First-principles data

Task: estimate the r2SCAN meta-GGA result for Si substituting for Al at the Σ3 (112)[1-10] symmetric tilt grain boundary in CsCl-type IrAl (substituting for Al 1.3 Å from the boundary plane, one solute atom per 0.88 nm²) (remark: not checked against measurements).
Answer: segregation energy E_seg (zero: solute substituting in bulk IrAl, negative: bound) -0.49 eV